Simulation summary

| Formula | Symmetry | Theory | Result |
|---|---|---|---|
| GaGeSb | R-3m | r2SCAN+rVV10 | absorptive part of the interband relative permittivity at 3 eV 21; absorptive part of the interband relative permittivity at 5 eV 11 |
| Ir2ZnSn2 | Immm | r²SCAN | absorptive part of the interband relative permittivity at 0.5 eV 45; absorptive part of the interband relative permittivity at 0.75 eV 41; absorptive part of the interband relative permittivity at 1 eV 29; absorptive part of the interband relative permittivity at 1.25 eV 24; absorptive part of the interband relative permittivity at 1.5 eV 15; absorptive part of the interband relative permittivity at 2 eV 9.5 |